| Formula | Symmetry | System | Functional | Remark | Substitution energy E_sub [eV] |
|---|---|---|---|---|---|
| Ti4MoCo3 | P4/mmm, No. 123 | Zr substituting for Ti (Zr_Ti) (next to 4 Co, 4 Mo and 6 Ti), 1 in 16 | r2SCAN meta-GGA | - | 0.62 |
| ZrNbTe4 | P-3m1, No. 164 | vanadium substituting for Nb, 1 in 4 | PET-OMat-S (machine-learned potential) | doubtful: it includes the strain energy of another functional's geometry | 0.41 |
| Sc4ZrZn | P4/mmm, No. 123 | Au substituting for Zn (Au_Zn), 1 in 4 | HSE06 hybrid DFT | - | -0.81 |
| Hf3Zr2SSe9 | P3m1, No. 156 | Bi substituting for Se (Bi_Se) (site 1 of 9), 1 in 36 | rVV10 | - | 2.48 |
| Ta2Nb4As3P3 | C2 | Si substituting for P (next to 3 Nb and 3 Ta), 1 in 9 | DFT (PBEsol) | - | 1.47 |
| trirutile MgBi2O6 | - | Mo substituting for Mg (Mo_Mg), 1 in 4 | mBEEF | - | -0.28 |
| Cr2MoVO6 | R3 | Bi substituting for Cr (site 2 of 2), 1 in 8 | r2SCAN meta-GGA | doubtful: it includes the strain energy of another functional's geometry | 4.37 |
| ScVO4 | Cmcm, No. 63 | Sn substituting for vanadium (Sn_V), 1 in 6 | r²SCAN+rVV10 | - | 6.61 |
| Nb4InC2P | P-6m2, No. 187 | Cl substituting for P (Cl_P), 1 in 4 | rVV10 | - | 1.07 |
| Ti2PtPdIn2 | P-6m2 | Ga substituting for In (next to 3 Pd, 2 Pt and 6 Ti), 1 in 12 | r²SCAN+SOC | doubtful: it includes the strain energy of another functional's geometry | -0.42 |
| CaPtSi | P2_13, No. 198 | Ga substituting for Si (Ga_Si), 1 in 16 | HSE06 hybrid DFT | doubtful | 0.41 |
| Re2SSe3 | P-1, No. 2 | P substituting for Se (P_Se) (site 2 of 3), 1 in 18 | rev-vdW-DF2 | doubtful: it includes the strain energy of another functional's geometry | 1.11 |